## AlN(10-10) on top of Xe(100)
r²SCAN+rVV10 with HSE06 band edges results
VBM of AlN relative to Xe: 1.50 eV
CBM of AlN relative to Xe: 0.173 eV

## LaNi2(100) on a Cu2WS4(001) substrate
r²SCAN+rVV10 with HSE06 band edges results
remark: this method failed a lab check: a barrier's change between two metals on one substrate
ΦBn: 0.598 eV
ΦBp: 1.70 eV

## I41/a CaMoO4(101) on Pnma Ca2SiO4(110)
r²SCAN+rVV10 with HSE06 band edges results
VBM of CaMoO4 relative to Ca2SiO4: -2.00 eV
CBM of CaMoO4 relative to Ca2SiO4: -3.11 eV

## Ga0.125In0.875As/In0.5Al0.3125Ga0.1875Sb heterostructure, (001) orientation, at the in-plane lattice constant of AlSb
HSE06 with spin–orbit coupling results
CBM of In0.5Al0.3125Ga0.1875Sb relative to Ga0.125In0.875As: 1.09 eV
VBM of Ga0.125In0.875As relative to In0.5Al0.3125Ga0.1875Sb: -0.468 eV
computed band gap of Ga0.125In0.875As: 0.119 eV
computed band gap of In0.5Al0.3125Ga0.1875Sb: 0.740 eV